| Compound | Symmetry | Theory | Energy separation between the two highest valence bands [eV] |
|---|---|---|---|
| Fr$_2$TlInBr$_6$ | #225 | r2SCAN+rVV10 | 0.88 |